According to harmonic transition-state theory on optB88-vdW//rev-vdW-DF2, the surface reaction between Al(CH₃)₃Cl* and MoO₂Cl* giving Al(CH₃)₂Cl* and MoO₂(CH₃)Cl* on molybdenum (110) (remark: the same calculation in rev-vdW-DF2 missed its lab check on barriers; a pose with a barely broken bond is lower; a lower minimum lies just before the saddle; only an estimate, as no saddle converged; further bonds break past the saddle) has a log10 of the forward rate constant in s⁻¹ at 200 °C, per site at unit coverages of 5.8, a log10 of the forward rate constant in s⁻¹ at 300 °C, per site at unit coverages of 6.6 and a log10 of the forward rate constant in s⁻¹ at 400 °C, per site at unit coverages of 7.2.